First-principles data

[r2SCAN+D3(BJ)] Hf2TaMoSi2 in Pmc21, Nb substituting for Ta, 1 in 4: DOS within ~0.4 eV of EF = 0.272 states/eV per atom
[GGA-PBEsol] Ti2O3 in Immm, P substituting for O (site 1 of 2), 1 in 27: DOS within ~0.4 eV of EF = 0.477 states/eV per atom
[r2SCAN+D3(BJ)-ATM] Sc₂PdGa₃ in P6₃/mmc, neutral vacancy on the Ga sublattice, 36-site supercell: DOS within ~0.4 eV of EF = 0.724 states/eV per atom
[r²SCAN] La₂PtSe in P6₃/mmc: DOS within ~0.4 eV of EF = 0.633 states/eV per atom
[GGA-PBEsol] Pd3As in P1, Pb substituting for As, 1 in 8: DOS within ~0.4 eV of EF = 0.444 states/eV per atom
[r2SCAN+SOC] Mg2Zr2Ti in I4/mmm, neutral Mg vacancy, 65-atom cell: DOS within ~0.4 eV of EF = 0.721 states/eV per atom
[GGA-PBEsol] Zn2Au10Ga9Sb9 in P31m, close pair: DOS within ~0.4 eV of EF = 0.363 states/eV per atom
[DFT-LDA] YIn3N4 in Pm-3m, neutral In vacancy, 32-atom cell: DOS within ~0.4 eV of EF = 0.550 states/eV per atom
[GGA-PBEsol] SrCoO2Br in Cmcm, Cl substituting for Br, 1 in 6: DOS within ~0.4 eV of EF = 0.471 states/eV per atom, spin polarization near the Fermi level = -97.69 %, total spin moment ms of the cell = 12 μB, largest single-site spin moment (m_max) = 1.562 μB
[r2SCAN+SOC] CaRhGe₂ in C2/m, neutral Ge-on-Rh antisite defect, 32-site supercell: DOS within ~0.4 eV of EF = 0.384 states/eV per atom
[GGA-PBEsol] CoCuAgAl₂ in Cmcm: DOS within ~0.4 eV of EF = 0.770 states/eV per atom, spin polarization near the Fermi level = -54.14 %, largest single-site spin moment (m_max) = 1.639 μB, enthalpy of mixing ΔH_mix from the I4/mmm end members CoCu₂Al₂ and CoAg₂Al₂ = 26.47 meV per atom
[r²SCAN] ZnCu₂Al₂Te₆ in P1: DOS within ~0.4 eV of EF = 0.443 states/eV per atom, enthalpy of mixing ΔH_mix from the R3 end members Zn₃Al₂Te₆ and Cu₃Al₂Te₆ = 14.05 meV per atom
[DFT-LDA] Nb₄ZnSnC₂ in P-6m2: DOS within ~0.4 eV of EF = 0.500 states/eV per atom
[HSE] Nb₅Fe in C2/m: DOS within ~0.4 eV of EF = 0.790 states/eV per atom, spin polarization near the Fermi level = -9.93 %, largest single-site spin moment (m_max) = 2.950 μB
[r2SCAN-L] Sr2Ni4SnAs3 in P-4m2, Bi substituting for Sn, 1 in 4: DOS within ~0.4 eV of EF = 0.643 states/eV per atom
[HSE12s] YbRu2Ge2 in I4/mmm, neutral Yb vacancy, 25-atom cell: DOS within ~0.4 eV of EF = 0.393 states/eV per atom
[vdW-DF3-opt2] ScZn2 in P-62m: DOS within ~0.4 eV of EF = 0.558 states/eV per atom
[MVS] Ca₃Sn in P6₃/m: DOS within ~0.4 eV of EF = 0.356 states/eV per atom
[r²SCAN] Zr₆C₅ in C2/m, neutral B interstitial, 33-site supercell: DOS within ~0.4 eV of EF = 0.243 states/eV per atom
[AM05] Rh4Sn3As in Pm, Pt substituting for Rh (next to 1 As, 2 Rh and 5 Sn), 1 in 16: DOS within ~0.4 eV of EF = 0.414 states/eV per atom
[r2SCAN+D3(BJ)+SOC] V₂Mo₂Al₃ in R-3m, Mo-site Ta, site fraction 1/8: DOS within ~0.4 eV of EF = 0.592 states/eV per atom
[DFT-LDA] ScRh₂Sn in P4/mmm: DOS within ~0.4 eV of EF = 0.580 states/eV per atom
[r2SCAN+D3(BJ)-ATM] Ti₆CuGa₂ in P-62m, neutral vacancy on the Ti sublattice (12-fold site), 27-site supercell: DOS within ~0.4 eV of EF = 1.107 states/eV per atom
[GGA-PBEsol] Ir2Cu3Al3 in P3m1, neutral Ir vacancy (next to 6 Al and 5 Cu), 32-atom cell: DOS within ~0.4 eV of EF = 0.366 states/eV per atom
[DFT-LDA] NiIn₂Te₄ in I-4, neutral Ni-on-In antisite defect (site 1 of 2), 35-site supercell: DOS within ~0.4 eV of EF = 0.751 states/eV per atom
[v2-sregTM] Ba₃CaSn₂O₉ in P-3m1, neutral vacancy on the O sublattice (next to 1 Ca and 1 Sn), 30-site supercell: DOS within ~0.4 eV of EF = 0.631 states/eV per atom
[GGA-PBEsol] ErNi₃Si₂ in P6/mmm: DOS within ~0.4 eV of EF = 1.400 states/eV per atom, spin polarization near the Fermi level = -57.34 %, largest single-site spin moment (m_max) = 2.588 μB
[optB86b-vdW] Sr₂ZnGa₃Al₄ in P-4m2, Ga-site Hg (4-fold site), site fraction 1/12: DOS within ~0.4 eV of EF = 0.269 states/eV per atom
[GGA-PBEsol] YSc₆Se₈ in I4/mmm: DOS within ~0.4 eV of EF = 0.504 states/eV per atom
[HSE06+D3(BJ)] NbSn₂S₄Se₂ in C2/m, neutral vacancy on the S sublattice (next to 3 Sn), 27-site supercell: DOS within ~0.4 eV of EF = 0.168 states/eV per atom
[GGA-PBEsol] BaIr₂RhGa₄ in R-3m, Ir-site Ni, site fraction 1/8: DOS within ~0.4 eV of EF = 0.427 states/eV per atom
[GGA-PBEsol] MgRh₄NiIn₂ in P4/mmm: DOS within ~0.4 eV of EF = 0.729 states/eV per atom, spin polarization near the Fermi level = -32.46 %, largest single-site spin moment (m_max) = 0.886 μB